First-principles data

amorphous SiO<sub>2</sub> with 4.1×10¹⁴ OH/cm², reaction WF6 → WF5* + F* at a full inhibitor layer of bis(dimethylamino)dimethylsilane (bound by SiMe2(NMe2)2 + H* → SiC4H12N* + C2H7N; 2.1 per nm²), less one molecule per cell,, 1.45 nm² cell by r2SCAN+rVV10 (remark: one patch of a glass that a learned potential made; the reference layer relaxed to a lower form; the slab has a lower form) → transition-state W–O distance (reacting atoms) 1.93 Å, transition-state F–Si distance (reacting atoms) 1.68 Å, transition-state W–F distance (reacting atoms) 2.26 Å, transition-state O–Si distance (reacting atoms) 2.35 Å
a-InGaZnO<sub>4</sub> at a low density of 4.75 g/cm³, 24 Zn atoms, defect-free, quenched sample 4 by HSE06 on r2SCAN geometries (remark: such values missed their lab check; a learned potential made the glass) → overall mean magnitude of the ⁶⁷Zn NMR quadrupolar coupling C_Q 27.6 MHz, site-averaged magnitude of the ⁶⁷Zn NMR quadrupolar coupling C_Q (22 sites with 4 O in the first coordination shell) 25.6 MHz